Computed values

CrF<sub>3</sub> (chromium fluoride) [R-3c, #167] | DFT (r2SCAN) | energy of formation -3.12 eV/atom; vs experimental value: formation enthalpy -1173 kJ/mol, or -3.039 eV/atom (298 K)